DFT results

Formula	Symmetry	Case	Theory	Remark	Photon energy at which absorption reaches 1 per μm with spin-orbit coupling [eV]
LaLuS3	Cmcm	gap: HSE06, wavelength: 589, thickness: 500	PBE with spin-orbit coupling, by independent particles and with the shift to HSE06's gap, where absorption reaches 1 per μm	by direct transitions alone, 1.08 eV above the indirect gap	2.61